Simulation summary

Pd2SeI2 (I41/amd); r²SCAN; density 5.21 g/cm³; cohesive energy 2.95 eV/atom
WReSi2 (P-6m2); r²SCAN; density 12.24 g/cm³; energy above competing phases 197 meV/atom; cohesive energy 6.29 eV/atom; states at Fermi level 0.38 per eV per atom
Hf2PbC (R-3m); r²SCAN; density 13.20 g/cm³; energy above competing phases 45 meV/atom; cohesive energy 6.47 eV/atom; states at Fermi level 0.40 per eV per atom
LiPdGa2 (Fm-3m); r²SCAN; density 7.37 g/cm³; energy above competing phases 8 meV/atom; cohesive energy 3.36 eV/atom; states at Fermi level 0.20 per eV per atom
manganese silicon nitride (#33); r²SCAN; density 4.31 g/cm³; energy above competing phases 7 meV/atom; cohesive energy 5.40 eV/atom [expt.: density = 4.22 g/cm³ (β-NaFeO2 type, directly measured, not X-ray)]
Zn3AsP (I41/acd); r2SCAN+rVV10; density 5.28 g/cm³; energy above competing phases 4 meV/atom; cohesive energy 2.55 eV/atom
MoO3 (Pmc21); r²SCAN; density 4.37 g/cm³; cohesive energy 5.59 eV/atom [expt.: MoO3 (orthorhombic, Pnma): density = 4.69 g/cm³; MoO3 (rhombic, Pnma): cohesive energy = 5.5367 eV per atom (0 K)]
B2MnNiO6 (#148); r2SCAN+U; density 4.49 g/cm³; energy above competing phases -2 meV/atom
K2ZnTe2 (Ibam); r²SCAN; density 3.71 g/cm³; cohesive energy 2.59 eV/atom
SrMo4O8 (P-1); r²SCAN; density 5.48 g/cm³; energy above competing phases 53 meV/atom; cohesive energy 5.86 eV/atom
spinel MgO4Rh2 (#227); r²SCAN; density 6.26 g/cm³; energy above competing phases -7 meV/atom; cohesive energy 4.91 eV/atom
Rb2Sb6Sn2Zn3 (#217); r²SCAN; density 5.62 g/cm³; energy above competing phases 22 meV/atom; cohesive energy 2.38 eV/atom
CaGe2HfS6 (#146); r²SCAN; density 3.83 g/cm³; energy above competing phases 77 meV/atom; cohesive energy 4.54 eV/atom
GeInN3Zn (#20); r2SCAN+rVV10; density 6.50 g/cm³; energy above competing phases 46 meV/atom; cohesive energy 4.06 eV/atom
FePtSb2Te2 (#4); r²SCAN; density 9.54 g/cm³; cohesive energy 3.57 eV/atom
CuO6Re2 (#71); r²SCAN; density 8.80 g/cm³; energy above competing phases 97 meV/atom; cohesive energy 5.47 eV/atom